Calculated properties

Calculations on NiPdSrZn [R3m] with MACE-MPA-0 (machine-learned potential) yield a volume of 21.7 A^3/atom.
With r²SCAN+rVV10, we obtain for La$_2$O$_5$Ti [Cmcm] a calculated band-gap energy of 3.47 eV.
With HSE06, we obtain for CdGa$_4$O$_8$Zn [R3m] (in the CdZnIn$_4$O$_8$ lattice) a calculated band-gap energy of 1.83 eV.
With GGA-PBEsol, we obtain for MnCo2Sn [Fm-3m] (+1.5% uniaxial strain along [110]) a lowest Γ-point phonon frequency excluding acoustic modes (imaginary reported as negative) of 199.1 1/cm.